Formula, Functional, Remark, Rate per path of exchange with a surface atom (25 °C) [s⁻¹], Rate per path of exchange with a surface atom (100 °C) [s⁻¹], Rate per path of exchange with a surface atom (250 °C) [s⁻¹], Rate per path of exchange with a surface atom (400 °C) [s⁻¹]
single Mo adatom on the Cu_0.75Sb_0.25 top layer of Cu(100), transition-state theory on r2SCAN+rVV10, "not checked against measurements; the search for paths was incomplete; a lower site may have been missed; the adatom is metastable, as it's lower once it enters or rearranges the surface; the added element's arrangement is assumed; the prefactor is assumed, and may be tenfold off; only a scale, as the barrier is under 3 kT", 6.2e+12, 7.8e+12, 1.1e+13, 1.4e+13
single Ru adatom on the Mo_0.75Zn_0.25 top layer of Mo(110), transition-state theory on PBEsol with r2SCAN+rVV10's prefactor, "not checked against measurements; the added element's arrangement is assumed; the prefactor is assumed, and may be tenfold off", 0.00074, 0.91, 3000, 270000
single Mo adatom on the W_0.75Ag_0.25 top layer of W(110), transition-state theory on RPBE with r2SCAN+rVV10's prefactor, "not checked against measurements; the added element's arrangement is assumed; the prefactor is assumed, and may be tenfold off", 4.5e-11, 2e-06, 0.42, 370